First-principles data

Q: What does r²SCAN+rVV10 give for Ba₃Si₂N₂ (P2₁/m)?
A: The DOS at the Fermi level is 0.21 per eV per atom.

Task: estimate the r2SCAN meta-GGA result for Pt₁₄CuIn (Amm2).
Answer: N(EF) with SOC 1.21 per eV per atom